Simulation summary

ZrHfN<sub>2</sub>O(100) slab in #107, slab thickness = 6.0 Å by r2SCAN+SOC (remark: doubtful: it includes the strain energy of another functional's geometry) → surface formation energy 1.23 J m⁻²
AuMn<sub>4</sub>C<sub>2</sub>As in #187 by r2SCAN → magnetization M 1.27 μB per atom
Al<sub>6</sub>Ta(101) slab in #139, slab thickness = 8.4 Å by MS-B86bl (remark: doubtful: it includes the strain energy of another functional's geometry) → surface formation energy 1.46 J m⁻²
scandium niobate(100) slab in #12, slab thickness = 12.3 Å by HSE12s → EA 4.00 eV
Cu<sub>2</sub>SrSiS<sub>4</sub>(100) slab in #121, slab thickness = 12.3 Å by SG4 → ionization energy 4.67 eV
PdV<sub>5</sub> in #12 by PBEsol → D(E) averaged from about 0.2 eV below to about 0.2 eV above E<sub>F</sub> 0.915 states/eV per atom
InBP<sub>2</sub> in #156 by rMS-RPBEl (remark: doubtful: it includes the strain energy of another functional's geometry) → formation energy from the elements 0.16 eV/atom
Cu<sub>2</sub>AsSe<sub>2</sub>S(010) slab in #36, slab thickness = 3.7 Å by HSE06 (remark: doubtful: it includes the strain energy of another functional's geometry) → surface formation energy 0.09 J m⁻²
NiPtV<sub>6</sub> in #200, Li dopant on a Ni site (Li<sub>Ni</sub>), on 1 of 4 sublattice sites by r2SCAN → D(E) averaged from about 0.4 eV below to about 0.4 eV above E<sub>F</sub> 1.129 states/eV per atom
Ta<sub>2</sub>TiHfGe<sub>2</sub>(100) slab in #107, slab thickness = 5.7 Å by HSE06 (remark: doubtful: it includes the strain energy of another functional's geometry) → surface formation energy 2.47 J m⁻²
In<sub>3</sub>Cu<sub>2</sub>Y<sub>3</sub> in #157, neutral In-on-Cu antisite defect (In<sub>Cu</sub>), 24-atom supercell by r2SCAN+SOC → D(E) averaged from about 0.4 eV below to about 0.4 eV above E<sub>F</sub> 0.553 states/eV per atom
Al<sub>3</sub>PAs<sub>2</sub>(010) slab in #36, slab thickness = 10.3 Å by HSE12 → ionization energy 6.10 eV